[PET-OMat-S (machine-learned potential)] Fe2CoPd (space group Cmmm): mean atomic volume = 13 Å^3/atom
[LDA] MoFe₂B₄ (space group Immm), +2.25% biaxial strain in the (100) plane: net magnetic moment μ = 0.2 μB/atom